## ZrS2 [Pmmn]
HSE06 results
theoretical band-gap energy: 1.00 eV
lab value: ZrS2 (P-3m1): band gap 1.82 eV

## monoclinic Sr₂SnH₈ (strontium tin hydride) [C2/m], +2% equibiaxial strain in (001)
DD-r2SCANH results
theoretical band-gap energy: 3.96 eV

## monoclinic C₆HF₂N₃O₆ [C2]
LDA results
theoretical min. direct gap: 2.829 eV

## orthorhombic MnGa₂BiO₈ (manganese gallium bismuth oxide) [Cmmm]
optB86b-vdW+U results
electronic density of states near the Fermi level (within about 0.4 eV): 0.312 states/eV per atom
spin polarization near EF: 64.30 %
largest local magnetic moment (spin contribution): 2.926 μB